Computed values

r²SCAN gives LaPdGa3Ge (space group I4mm) an imaginary part of the interband dielectric function at 0.5 eV of 74, an imaginary part of the interband dielectric function at 0.75 eV of 57, an imaginary part of the interband dielectric function at 1 eV of 38, an imaginary part of the interband dielectric function at 1.25 eV of 22, an imaginary part of the interband dielectric function at 1.5 eV of 21 and an imaginary part of the interband dielectric function at 2 eV of 23.
r²SCAN gives AgInMoO5 (space group C2/c) an energy spacing of the two uppermost valence bands of 0.13 eV.
r²SCAN gives Ti3Cu2Zn (space group P2/m) a size of the Zn NMR quadrupolar coupling CQ of 11.6 MHz and a max. NQR freq. (Zn) of 3.12 MHz.
r2SCAN+U gives Fe3Al2Si3O12 (space group Cc) an effective mass of holes in the a direction of 14 mₑ and a mh* (∥ b) of 26 mₑ.
r²SCAN gives LaNiSb2 (space group I4/mmm) an average net Bader charge per La atom of 1.53 e, an average net Bader charge per Ni atom of -0.32 e and an average net Bader charge per Sb atom of -0.61 e.
r²SCAN gives Ti3GeN2 (space group P6_3/mmc) a L* value of 84, a CIE a* of -1, a CIELAB yellow-blue coordinate b* of 11 and a CIELAB chroma C* of 11.
r²SCAN gives Mg2CoAuN (space group P4/mmm) a DOS at EF with SOC of 0.26 per eV per atom.
r²SCAN predicts that Na3AgIn2 (space group Fd-3m) has a wavelength of the dip in R(λ) of 520 nm and a minimum reflectance of the dip of 54 %.
r2SCAN+rVV10 predicts that Bi2SnSe4 (space group R-3m) has an electron effective mass in the ab plane of 0.14 mₑ and an electron effective mass along the c axis of 0.83 mₑ.
r2SCAN+rVV10 gives Au2SnF8 (space group P-1) a nearest-neighbour Au–F distance of 1.90 Å and a nearest-neighbour Sn–F distance of 1.91 Å.
r2SCAN+rVV10 shifted to the HSE06 gap gives Fr2CuCl5 (space group I4mm) an absorption threshold for vertical transitions at α = 10 μm⁻¹ of 1.35 eV and a photovoltaic efficiency limit of a 0.5 μm film from direct optical transitions of 21.9 %.
r2SCAN+rVV10 gives K2LaPaSe4 (space group P2/m) a density of electronic states at εF of 0.34 per eV per atom.